Calculations on B2 AlSc (J ⟂ [001] within the (110) surface plane, single crystal, Fuchs-Sondheimer-type diffuse surfaces with p = 0) with r2SCAN + a Boltzmann size-effect model (remark: not checked against measurements; its bulk resistivity comes from a calculation that missed its lab check) yield a square-wire resistivity at 295 K and 5 nm linewidth of 49.7 micro-ohm cm, a square-wire resistivity at 295 K and 10 nm linewidth of 32.3 micro-ohm cm and a square-wire resistivity at 295 K and 20 nm linewidth of 23.2 micro-ohm cm.